Computed values

HSEsol run on B1 In15 S16 Te8 (No. 8) finished: volume = 30.0 Å³/atom